Simulation summary

At the HSE level, NaAgF$_{2}$ in P3m1 shows a theoretical energy band gap of 3.37 eV.
At the r²SCAN level, Mn$_{4}$Co$_{4}$C in I4/mmm shows a theoretical energy band gap of 0.00 eV.
According to r2SCAN+rVV10, Sr5P2O2 in P42/mbc has a theoretical energy band gap of 2.03 eV.
At the r²SCAN level, Sr$_{2}$La$_{3}$Fe$_{2}$Nb$_{2}$P$_{2}$N$_{7}$ in I4/mmm shows a theoretical energy band gap of 0.00 eV.
At the HSE level, Li$_{4}$HfF$_{8}$ in Pnma shows a theoretical energy band gap of 9.40 eV.
According to r2SCAN+U, FeMoO3 in P-31c has a theoretical energy band gap of 1.42 eV.
According to r²SCAN, Ga$_{2}$TaO$_{3}$ in Pc has a theoretical energy band gap of 0.00 eV.
According to r2SCAN+rVV10, Zr$_{2}$SnO$_{6}$ in Pbcn has a theoretical energy band gap of 4.08 eV.
According to HSE, Cu2ZrO4 in I41/a has a theoretical energy band gap of 2.72 eV.
At the r2SCAN+U level, CuTi2MoO6 in R3 shows a theoretical energy band gap of 1.26 eV.
At the r2SCANh level, α-BeH$_{2}$ in Ibam shows a theoretical energy band gap of 6.72 eV.
According to HSE, ZnAlAsTe in R3m has a theoretical energy band gap of 1.88 eV.
According to HSE, AlSnF$_{7}$ in Cmcm has a theoretical energy band gap of 5.01 eV.
At the r²SCAN level, KNaBa$_{2}$Sr$_{5}$Si$_{16}$ in P1 (spin polarization neglected) shows a theoretical energy band gap of 0.87 eV.
According to r2SCAN+rVV10, Mo3PN4 in R3m has a theoretical energy band gap of 0.00 eV.
According to r2SCAN+U, Cu$_{2}$SiO$_{4}$ in P4$_{2}$/mcm has a theoretical energy band gap of 2.16 eV.
According to r2SCAN+rVV10, Ag$_{2}$InAs in P2$_{1}$ has a theoretical energy band gap of 0.00 eV.
At the r²SCAN level, Mn4Fe3Se8 in P-3m1 shows a theoretical energy band gap of 0.00 eV.
According to G0W0 with spin-orbit coupling, Tl2MgSnTe4 in C2/c has a theoretical energy band gap of 0.85 eV.
According to HSE06+D3, Ag2RhSiSe5 in P-1 has a theoretical energy band gap of 0.92 eV.
At the r2SCAN+rVV10 level, GaCrGeS$_{5}$ in P1 shows a theoretical energy band gap of 1.31 eV.
According to r2SCAN+rVV10, TiPt3Sb5 in P1 has a theoretical energy band gap of 0.00 eV.
At the r²SCAN level, TaMo2N5 in Pca21 shows a theoretical energy band gap of 1.44 eV.
According to r²SCAN, RbGdRuH$_{6}$ in F$\bar{4}$3m has a theoretical energy band gap of 1.96 eV.
At the r2SCAN+rVV10 level, zinc-blende InBi shows a theoretical energy band gap of 0.00 eV.
At the r²SCAN level, Pt$_{2}$CuIn in I4/mmm shows a theoretical energy band gap of 0.00 eV.
At the r2SCAN+rVV10 level, SrCaScO3Cl in P4/nmm shows a theoretical energy band gap of 4.49 eV.
According to r2SCAN+U+rVV10, Pb$_{3}$MnO$_{4}$ in P6$_{3}$/m has a theoretical energy band gap of 1.98 eV.
At the HSE level, MgVO$_{2}$ in Fd$\bar{3}$m shows a theoretical energy band gap of 3.10 eV.
At the HSE level, BaB6 in Pm-3m shows a theoretical energy band gap of 0.39 eV.
According to HSE, CaMnIrO$_{6}$ in P$\bar{3}$1c has a theoretical energy band gap of 1.82 eV.
At the HSE level, PbSnTe$_{2}$ in Fd$\bar{3}$m (remark: without spin-orbit coupling) shows a theoretical energy band gap of 0.64 eV.